Calculated properties

With DFT-r2SCAN, we obtain for an O atom (bonded to 3 Ga at 1.86 to 1.92 Å) in amorphous In-Ga-Zn oxide (In:Ga:Zn = 1:2:1) (defect-free, quenched sample 8) (remark: such values missed their lab check; a learned potential made the glass) a ¹⁷O QCC (C_Q) of 4.45 MHz and an electric-field-gradient (EFG) asymmetry η of 0.63.

Calculations on an O atom (bonded to 1 In and 2 Zn at 1.94 to 2.10 Å) in amorphous In-Zn-O with In:Zn = 1:2 (quenched, defect-free, sample ID 6) with DFT-r2SCAN (remark: such values missed their lab check; a learned potential made the glass) yield a ¹⁷O QCC (C_Q) of 3.56 MHz and an electric-field-gradient (EFG) asymmetry η of 0.38.

Calculations on an O atom (bonded to 2 In and 1 Ga; 3.02 Å from the defect) at interstitial H (charge -1; as H on metal; nearest metals Zn at 1.7 Å, In at 1.9 Å, In at 3.1 Å, Zn at 3.2 Å and In at 3.2 Å) in amorphous mixed oxide of indium, gallium and zinc in the atomic proportions 4:1:1 with LAK on r²SCAN geometries (remark: such values missed their lab check; a learned potential made the glass; usually not the lowest form at this charge) yield a ¹⁷O QCC (C_Q) of 5.09 MHz.

With DFT-r2SCAN, we obtain for an O atom (bonded to 3 In; 2.62 Å from the defect) at an O vacancy holding one H (charge +1; as H on metal; the missing O was bonded to 4 In; nearest metals In at 2.2 Å, In at 2.3 Å, In at 2.3 Å, In at 2.4 Å and In at 3.6 Å) in amorphous In-Ga oxide (In:Ga = 3:1) (remark: such values missed their lab check; a learned potential made the glass) a ¹⁷O QCC (C_Q) of 5.27 MHz and an electric-field-gradient (EFG) asymmetry η of 0.38.

With HSE06 on r²SCAN geometries, we obtain for an O atom (bonded to 2 Ga and 1 Zn at 1.83 to 1.91 Å) in amorphous Ga-Zn oxide (Ga:Zn = 5:1) (defect-free, quenched sample 3) (remark: such values missed their lab check; a learned potential made the glass) a ¹⁷O QCC (C_Q) of 4.76 MHz.

Calculations on an O atom (bonded to 2 In, 1 Ga and 2 Zn at 2.08 to 2.33 Å) in amorphous mixed oxide of indium, gallium and zinc in the atomic proportions 3:1:1 (quenched, defect-free, sample ID 8) with HSE06 on r²SCAN geometries (remark: such values missed their lab check; a learned potential made the glass) yield a ¹⁷O QCC (C_Q) of 2.28 MHz.

With DFT-r2SCAN, we obtain for an O atom (bonded to 1 In and 2 Ga; 3.08 Å from the defect) at an O vacancy (charge 0; the missing O was bonded to 2 In and 2 Ga; nearest metals Ga at 1.3 Å, In at 1.9 Å, In at 2.2 Å, Ga at 2.6 Å and Ga at 3.6 Å) in amorphous In-Ga oxide (In:Ga = 1:1) (remark: such values missed their lab check; a learned potential made the glass) a ¹⁷O QCC (C_Q) of 6.23 MHz and an electric-field-gradient (EFG) asymmetry η of 0.28.

With DFT-r2SCAN, we obtain for an O atom (of a hydroxyl; neighbours Zn at 2.25 Å (which has 4 O), In at 2.25 Å (4 O), In at 2.40 Å (6 O); H at 0.973 Å; 0.97 Å from the defect) at interstitial H (charge -1; as a hydroxyl; nearest metals Zn at 2.5 Å, Zn at 2.7 Å, In at 2.8 Å, In at 2.8 Å and In at 2.9 Å) in amorphous In-Zn-O with In:Zn = 5:1 (remark: such values missed their lab check; a learned potential made the glass; it may ionize in a larger cell; metals trap two of the electrons, and in HSE06 such forms are almost never as stable as charge +1) a ¹⁷O QCC (C_Q) of -6.43 MHz and an electric-field-gradient (EFG) asymmetry η of 0.12.

Calculations on an O atom (bonded to 3 Ga at 1.82 to 2.06 Å) in amorphous In-Ga-O with In:Ga = 1:2 (quenched, defect-free, sample ID 6) with HSE06 on r²SCAN geometries (remark: such values missed their lab check; a learned potential made the glass; the sign means little, as η is near 1) yield a ¹⁷O QCC (C_Q) of -5.15 MHz.

Calculations on an O atom (bonded to 3 Ga; 3.85 Å from the defect) at interstitial H (charge -1; as H on metal; nearest metals Ga at 1.6 Å, Ga at 2.0 Å, Ga at 2.5 Å, Ga at 3.1 Å and Zn at 3.4 Å) in amorphous Ga-Zn-O with Ga:Zn = 2:1 with LAK on r²SCAN geometries (remark: such values missed their lab check; a learned potential made the glass; usually not the lowest form at this charge) yield a ¹⁷O QCC (C_Q) of 5.42 MHz.

Calculations on an O atom (bonded to 3 Ga; 3.52 Å from the defect) at an O vacancy (charge 0; the missing O was bonded to 1 In and 2 Ga; nearest metals In at 1.8 Å, Ga at 1.8 Å, Ga at 3.0 Å, Ga at 3.1 Å and Ga at 3.5 Å) in amorphous In-Ga-O with In:Ga = 1:5 with DFT-r2SCAN (remark: such values missed their lab check; a learned potential made the glass) yield a ¹⁷O QCC (C_Q) of 5.87 MHz and an electric-field-gradient (EFG) asymmetry η of 0.67.

Calculations on an O atom (bonded to 4 In; 3.32 Å from the defect) at an O vacancy (charge 0; the missing O was bonded to 3 In; nearest metals In at 1.6 Å, In at 2.0 Å, In at 2.1 Å, Zn at 3.6 Å and Zn at 3.6 Å) in amorphous In-Zn-O with In:Zn = 2:1 with LAK on r²SCAN geometries (remark: such values missed their lab check; a learned potential made the glass) yield a ¹⁷O QCC (C_Q) of 1.95 MHz.

With DFT-r2SCAN, we obtain for an O atom (bonded to 1 Ga and 2 Zn; 3.91 Å from the defect) at an O vacancy (charge 0; the missing O was bonded to 2 Ga and 1 Zn; nearest metals Ga at 1.5 Å, Ga at 1.6 Å, Zn at 2.2 Å, Zn at 3.6 Å and Zn at 3.6 Å) in amorphous In-Ga-Zn oxide (In:Ga:Zn = 1:4:1) (remark: such values missed their lab check; a learned potential made the glass) a ¹⁷O QCC (C_Q) of 3.16 MHz and an electric-field-gradient (EFG) asymmetry η of 0.72.

Calculations on an O atom (bonded to 2 Ga and 1 Zn; to 2 Ga and 2 Zn without the defect; 3.47 Å from the defect) at interstitial H (charge +1; as a hydroxyl; nearest metals Ga at 2.4 Å, Zn at 2.6 Å, Zn at 2.9 Å, Ga at 3.2 Å and Zn at 3.2 Å) in amorphous Ga-Zn oxide (Ga:Zn = 1:1) with DFT-r2SCAN (remark: such values missed their lab check; a learned potential made the glass; includes a lasting rearrangement of the glass) yield a ¹⁷O QCC (C_Q) of 4.80 MHz and an electric-field-gradient (EFG) asymmetry η of 0.78.

Calculations on an O atom (bonded to 1 In and 2 Ga; 2.62 Å from the defect) at an O vacancy holding two H (charge 0; as two H on metals; the missing O was bonded to 1 In, 1 Ga and 1 Zn; nearest metals Ga at 1.8 Å, Zn at 1.9 Å, In at 2.2 Å, Ga at 3.2 Å and Ga at 3.5 Å) in amorphous mixed oxide of indium, gallium and zinc in the atomic proportions 3:2:1 with LAK on r²SCAN geometries (remark: such values missed their lab check; a learned potential made the glass) yield a ¹⁷O QCC (C_Q) of 5.43 MHz.

With HSE06 on r²SCAN geometries, we obtain for an O atom (bonded to 2 In and 2 Zn at 2.00 to 2.34 Å) in amorphous mixed oxide of indium, gallium and zinc in the atomic proportions 5:1:6 (quenched, defect-free, sample ID 6) (remark: such values missed their lab check; a learned potential made the glass; the sign means little, as η is near 1) a ¹⁷O QCC (C_Q) of -2.84 MHz.

Calculations on an O atom (bonded to 1 In and 2 Ga; 2.56 Å from the defect) at interstitial H (charge -1; as H on metal; nearest metals Ga at 1.7 Å, In at 1.9 Å, In at 2.9 Å, In at 3.2 Å and Ga at 3.6 Å) in amorphous In-Ga-O with In:Ga = 2:1 with DFT-r2SCAN (remark: such values missed their lab check; a learned potential made the glass; usually not the lowest form at this charge) yield a ¹⁷O QCC (C_Q) of 6.27 MHz and an electric-field-gradient (EFG) asymmetry η of 0.33.

Calculations on an O atom (bonded to 4 Zn; 3.44 Å from the defect) at interstitial H (charge +1; as a hydroxyl; nearest metals Zn at 2.4 Å, In at 2.7 Å, In at 2.7 Å, Zn at 2.9 Å and Zn at 3.0 Å) in amorphous mixed oxide of indium, gallium and zinc in the atomic proportions 2:1:3 with DFT-r2SCAN (remark: such values missed their lab check; a learned potential made the glass) yield a ¹⁷O QCC (C_Q) of -2.38 MHz and an electric-field-gradient (EFG) asymmetry η of 0.59.

Calculations on an O atom (bonded to 4 In at 2.09 to 2.30 Å) in In<sub>2</sub>O<sub>3</sub> in the amorphous phase (quenched, defect-free, sample ID 5) with HSE06 on r²SCAN geometries (remark: such values missed their lab check; a learned potential made the glass) yield a ¹⁷O QCC (C_Q) of 1.56 MHz.

With HSE06 on r²SCAN geometries, we obtain for an O atom (bonded to 1 In and 2 Zn; 3.70 Å from the defect) at an O vacancy holding one H (charge -1; as H on metal; the missing O was bonded to 2 In, 1 Ga and 1 Zn; nearest metals In at 1.8 Å, Zn at 1.9 Å, Ga at 2.3 Å, In at 2.6 Å and Zn at 3.0 Å) in InGaZnO<sub>4</sub> in the amorphous phase (remark: such values missed their lab check; a learned potential made the glass; it may ionize in a larger cell; metals trap two of the electrons, and in HSE06 such forms are almost never as stable as charge +1) a ¹⁷O QCC (C_Q) of 2.79 MHz.

Calculations on an O atom (bonded to 4 Zn at 1.91 to 2.14 Å) in amorphous In-Zn-O with In:Zn = 1:5 (quenched, defect-free, sample ID 4) with DFT-r2SCAN (remark: such values missed their lab check; a learned potential made the glass) yield a ¹⁷O QCC (C_Q) of -2.18 MHz and an electric-field-gradient (EFG) asymmetry η of 0.88.

With DFT-r2SCAN, we obtain for an O atom (bonded to 1 In and 2 Ga; 2.56 Å from the defect) at an O vacancy with one H 2.9 Å away (charge -1; as H on metal; the missing O was bonded to 1 In and 2 Ga; the metals nearest to the vacant site are Ga at 1.4 Å, Ga at 1.6 Å, In at 2.2 Å, Ga at 2.8 Å and Ga at 3.5 Å) in amorphous mixed oxide of indium, gallium and zinc in the atomic proportions 2:3:1 (remark: such values missed their lab check; a learned potential made the glass; metals trap two of the electrons, and in HSE06 such forms are almost never as stable as charge +1) a ¹⁷O QCC (C_Q) of 4.37 MHz and an electric-field-gradient (EFG) asymmetry η of 0.16.

Calculations on an O atom (of a hydroxyl; neighbours In at 2.10 Å (which has 5 O), In at 2.20 Å (6 O); H at 1.008 Å; 1.01 Å from the defect) at interstitial H (charge +1; as a hydroxyl; nearest metals Zn at 2.5 Å, In at 2.6 Å, In at 2.7 Å, Zn at 2.9 Å and In at 3.1 Å) in amorphous In-Ga-Zn oxide (In:Ga:Zn = 2:1:2) with HSE06 on r²SCAN geometries (remark: such values missed their lab check; a learned potential made the glass) yield a ¹⁷O QCC (C_Q) of 6.74 MHz and an electric-field-gradient (EFG) asymmetry η of 0.34.

Calculations on an O atom (bonded to 3 Ga; 3.69 Å from the defect) at an O vacancy (charge 0; the missing O was bonded to 3 Ga; nearest metals Ga at 1.5 Å, Ga at 1.6 Å, Ga at 2.1 Å, Ga at 3.2 Å and Ga at 3.4 Å) in Ga<sub>2</sub>O<sub>3</sub> in the amorphous phase with LAK on r²SCAN geometries (remark: such values missed their lab check; a learned potential made the glass) yield a ¹⁷O QCC (C_Q) of 6.37 MHz.

With HSE06 on r²SCAN geometries, we obtain for an O atom (bonded to 2 Ga and 1 Zn at 1.84 to 1.93 Å) in amorphous mixed oxide of indium, gallium and zinc in the atomic proportions 1:3:6 (quenched, defect-free, sample ID 7) (remark: such values missed their lab check; a learned potential made the glass) a ¹⁷O QCC (C_Q) of 6.17 MHz.

Calculations on an O atom (bonded to 4 Zn; 3.72 Å from the defect) (the lower in coupling of 2 such) at an O vacancy (charge +2; the missing O was bonded to 2 Ga and 1 Zn; nearest metals Ga at 2.1 Å, Zn at 2.6 Å, Zn at 3.0 Å, Ga at 3.3 Å and Zn at 3.4 Å) in amorphous Ga-Zn-O with Ga:Zn = 1:5 with HSE06 on r²SCAN geometries (remark: such values missed their lab check; a learned potential made the glass; the sign means little, as η is near 1) yield a ¹⁷O QCC (C_Q) of 1.93 MHz.

Calculations on an O atom (bonded to 3 In and 1 Ga; 3.07 Å from the defect) at an O vacancy holding one H (charge +1; as H on metal; the missing O was bonded to 3 In; nearest metals In at 1.9 Å, In at 2.1 Å, In at 2.3 Å, In at 3.1 Å and Ga at 3.3 Å) in amorphous mixed oxide of indium, gallium and zinc in the atomic proportions 2:1:1 with HSE06 on r²SCAN geometries (remark: such values missed their lab check; a learned potential made the glass) yield a ¹⁷O QCC (C_Q) of 1.64 MHz.